* h-BN, bismuth incorporated on the boron sublattice: HSE most positive thermodynamically stable charge state 1 e, lowest stable defect charge state -2 e
* cubic BAs (No. 216), hafnium incorporated on the boron sublattice: DD-RSH-CAM (remark: this method missed its lab check) most positive thermodynamically stable charge state 1 e, lowest stable defect charge state -1 e
* monoclinic HfO2 (P21/c), interstitial C: DD-RSH-CAM (remark: a further charge may be stable; a lower state may be missing; this method missed its lab check) most positive thermodynamically stable charge state 4 e, lowest stable defect charge state 0.00 e
* 3R-MoS2, cobalt incorporated on the molybdenum sublattice: HSE (remark: this method missed its lab check) most positive thermodynamically stable charge state 0.00 e, lowest stable defect charge state -2 e
* Aurivillius-phase SrBi2Ta2O9 (No. 36), indium incorporated on the strontium sublattice: HSE (remark: this method missed its lab check) most positive thermodynamically stable charge state 1 e, lowest stable defect charge state -1 e
* monoclinic Al7BN8 (No. 8), tin incorporated on the aluminum sublattice, an ordered alloy, on the 4b site with 4 N neighbours at a mean 1.90 Å: HSE (remark: this method missed its lab check) most positive thermodynamically stable charge state 1 e, lowest stable defect charge state -1 e
* gamma-InSe (No. 160), magnesium interstitial: DD-RSH-CAM (remark: a lower state may be missing; a further charge may be stable; this method missed its lab check) most positive thermodynamically stable charge state 2 e, lowest stable defect charge state 0.00 e
* zincblende AlAs, tellurium incorporated on the arsenic sublattice: DD-RSH-CAM (remark: this method missed its lab check) most positive thermodynamically stable charge state 1 e, lowest stable defect charge state 0.00 e
* cubic Sc2O3 (No. 206), magnesium incorporated on the scandium sublattice, on the 24d site with 6 O neighbours at a mean 2.12 Å: HSE (remark: a charge may not be stable; not checked against measurements) most positive thermodynamically stable charge state 3 e
* monoclinic ordered Sc0.125Al0.875N (No. 8), tantalum incorporated on the scandium sublattice, an ordered alloy: DD-RSH-CAM most positive thermodynamically stable charge state 2 e, lowest stable defect charge state -1 e
* rhombohedral LaAlO3 (R-3c), Si on Al's site: r2SCAN with HSE06 band edges (remark: a further charge may be stable; this method missed its lab check) most positive thermodynamically stable charge state 1 e, lowest stable defect charge state 0.00 e
* cubic InAs (No. 216), selenium incorporated on the arsenic sublattice: DD-RSH-CAM (remark: a further charge may be stable; this method missed its lab check) most positive thermodynamically stable charge state 1 e, lowest stable defect charge state 0.00 e
* α-quartz GeO2 (P3121), Ga on Ge's site: r2SCAN with HSE06 band edges (remark: this method missed its lab check) most positive thermodynamically stable charge state 3 e, lowest stable defect charge state -1 e
* zeta-Nb2O5, chlorine incorporated on the oxygen sublattice, on the 8f site with 2 Nb neighbours at a mean 1.94 Å: HSE (remark: a further charge may be stable; this method missed its lab check) most positive thermodynamically stable charge state 1 e, lowest stable defect charge state 0.00 e
* zincblende InP, palladium interstitial: r2SCAN+rVV10 with HSE06 band edges (remark: a lower state may be missing; a further charge may be stable) most positive thermodynamically stable charge state 1 e, lowest stable defect charge state 0.00 e
* zincblende GaP (No. 216), hafnium incorporated on the gallium sublattice: DD-RSH-CAM (remark: this method missed its lab check) most positive thermodynamically stable charge state 1 e, lowest stable defect charge state -1 e
* triclinic ordered GeSe0.75S0.25 (No. 2), hafnium incorporated on the germanium sublattice, an ordered alloy, on the 2i site with 1 S + 2 Se neighbours at a mean 2.53 Å: HSE (remark: a lower state may be missing; a further charge may be stable) most positive thermodynamically stable charge state 2 e, lowest stable defect charge state 0.00 e
* cubic MgO (No. 225), manganese interstitial: HSE (remark: a lower state may be missing; the guest may have taken a host atom's site; this method missed its lab check) most positive thermodynamically stable charge state 4 e
* bromellite (BeO), copper incorporated on the beryllium sublattice: HSE (remark: this method missed its lab check) most positive thermodynamically stable charge state 1 e
* cubic perovskite SrTiO3, cobalt interstitial: HSE (remark: a lower state may be missing; a further charge may be stable; the carriers may be the host's own; a charge may not be stable; this method missed its lab check) most positive thermodynamically stable charge state 5 e
* 1T-HfS2, indium incorporated on the hafnium sublattice: HSE (remark: a further charge may be stable; not checked against measurements) most positive thermodynamically stable charge state 0.00 e, lowest stable defect charge state -1 e
* ordered inverse spinel Zn2SnO4 (No. 91), bromine incorporated on the oxygen sublattice, on the 8d site with 3 Zn + 1 Sn neighbours at a mean 2.04 Å: HSE (remark: a further charge may be stable; this method missed its lab check) most positive thermodynamically stable charge state 1 e, lowest stable defect charge state 0.00 e
* cubic Y2O3 (No. 206), indium incorporated on the yttrium sublattice, on the 8a site with 6 O neighbours at a mean 2.28 Å: r2SCAN with HSE06 band edges most positive thermodynamically stable charge state 0.00 e, lowest stable defect charge state -2 e
* wurtzite CdS (No. 186), hydrogen interstitial: r2SCAN+rVV10 with HSE06 band edges most positive thermodynamically stable charge state 1 e, lowest stable defect charge state -1 e
* monoclinic B4C (No. 8), sulfur incorporated on the carbon sublattice, on the 2a site with 6 B neighbours at a mean 1.74 Å: HSE most positive thermodynamically stable charge state 2 e, lowest stable defect charge state -2 e
* B-Ta2O5, manganese incorporated on the tantalum sublattice: r2SCAN with HSE06 band edges (remark: the carriers may be the host's own; a charge may not be stable; this method missed its lab check) most positive thermodynamically stable charge state 2 e
* ZnInGaO4 (R3m), Ir on Ga's site: r2SCAN with HSE06 band edges (remark: a charge may not be stable; the carriers may be the host's own) most positive thermodynamically stable charge state 3 e
* wurtzite GaN (No. 186), tungsten incorporated on the gallium sublattice: DD-RSH-CAM (remark: a further charge may be stable) most positive thermodynamically stable charge state 3 e, lowest stable defect charge state 0.00 e
* orthorhombic Si2CN4 (No. 41), magnesium incorporated on the silicon sublattice: DD-RSH-CAM most positive thermodynamically stable charge state 4 e, lowest stable defect charge state -2 e
* zincblende ZnTe, silver incorporated on the zinc sublattice: r2SCAN+rVV10 with HSE06 band edges (remark: this method missed its lab check) most positive thermodynamically stable charge state 0.00 e, lowest stable defect charge state -1 e
* GaAl3P4 (P-43m), Bi on P's site, an ordered alloy: r2SCAN with HSE06 band edges most positive thermodynamically stable charge state 1 e, lowest stable defect charge state 0.00 e
* cubic CaF2 (No. 225), zinc interstitial: HSE (remark: a lower state may be missing; a further charge may be stable; this method missed its lab check) most positive thermodynamically stable charge state 2 e, lowest stable defect charge state -2 e